Simulation summary

1. migration of one CH<sub>3</sub>CH(CH<sub>2</sub>)CH<sub>3</sub> group from surface-bound Al(CH<sub>3</sub>CH(CH<sub>2</sub>)CH<sub>3</sub>)3F to surface-bound TiF<sub>3</sub> to produce Al(CH<sub>3</sub>CH(CH<sub>2</sub>)CH<sub>3</sub>)2F* and Ti(CH<sub>3</sub>CH(CH<sub>2</sub>)CH<sub>3</sub>)F<sub>3</sub>* on the Al-terminated Al<sub>3</sub>Ti(110) slab: harmonic transition-state theory on r²SCAN+rVV10//rev-vdW-DF2 (remark: the same calculation in rev-vdW-DF2 missed its lab check on barriers; the barrier may be too low, as DFT didn't follow the whole path) log10 of the backward rate constant in s⁻¹ (300 °C, per site at unit coverages) 1.7